Computed values

## hydroxylated α-cristobalite SiO2(101) with 4.9 single silanols per nm², reaction O-SiHCl2* + H2O → O-SiHCl(OH)* + HCl (co-reactant's ligand exchange; following O-H* + SiHCl3 → O-SiHCl2* + HCl; the grafted Si is bonded to one O of the surface), 1.63 nm² cell
transition-state theory on RPBE//r2SCAN+rVV10 results
remark: r2SCAN+rVV10 missed its lab check on barriers
log10 k_ads→TS (k in s⁻¹) at 300 °C: 7.6
log10 k_ads→TS (k in s⁻¹) at 400 °C: 8.3

## β-Si3N4(0001) with respective NH2 and NH surface densities of 6.0 and 6.0 nm⁻², reaction N-H* + SiH2(NMe2)2 → N-SiH2(NMe2)* + HNMe2 (first ligand exchange), 1.50 nm² cell
transition-state theory on r2SCAN+rVV10 results
remark: this method missed its lab check on barriers; a higher saddle may lie on the way
log10 surface reaction rate constant (s⁻¹, from the adsorbed state, 100 °C): -3.1
log10 surface reaction rate constant (s⁻¹, from the adsorbed state, 200 °C): -0.1
log10 surface reaction rate constant (s⁻¹, from the adsorbed state, 300 °C): 1.9
log10 surface reaction rate constant (s⁻¹, from the adsorbed state, 400 °C): 3.2

## Si(100)-(2×1):H (one H per dimer atom), reaction Si-H* + AlMe3 → Si-Me* + AlHMe2 (ligand's swap with surface hydrogen), 1.18 nm² cell
transition-state theory on r2SCAN+rVV10 results
remark: not checked against measurements
log10 surface reaction rate constant (s⁻¹, from the adsorbed state, 300 °C): 3.5
log10 surface reaction rate constant (s⁻¹, from the adsorbed state, 400 °C): 4.7

## Ge(111) with a monolayer of H (one on each outermost Ge atom), etch step (*Ge)SiH(OH)2 + HF(g) + H2O(g) → *GeH + H2O(g) + SiHF(OH)2(g) (HF breaking the last Si-Ge back bond, with H2O as the proton's relay), 1.25 nm² cell
transition-state theory on r2SCAN+rVV10 results
remark: this method missed its lab check on barriers
log10 of the elementary-step rate constant in s⁻¹ from the adsorbed state at T = 25 °C: -5.5
log10 of the elementary-step rate constant in s⁻¹ from the adsorbed state at T = 250 °C: 1.6
log10 of the elementary-step rate constant in s⁻¹ from the adsorbed state at T = 600 °C: 5.4

## hydroxylated monoclinic ZrO2(-111), with 4.5 bridging OH per nm², reaction O-H* + Zr(OMe)4 → O-Zr(OMe)3* + MeOH (first ligand exchange), 1.33 nm² cell
transition-state theory on HSE06-D3(BJ)//r2SCAN+rVV10 results
remark: r2SCAN+rVV10 missed its lab check on barriers; the products lie above the transition state
log10 surface reaction rate constant (s⁻¹, from the adsorbed state, 100 °C): 3.8
log10 surface reaction rate constant (s⁻¹, from the adsorbed state, 200 °C): 5.5
log10 surface reaction rate constant (s⁻¹, from the adsorbed state, 300 °C): 6.6
log10 surface reaction rate constant (s⁻¹, from the adsorbed state, 400 °C): 7.4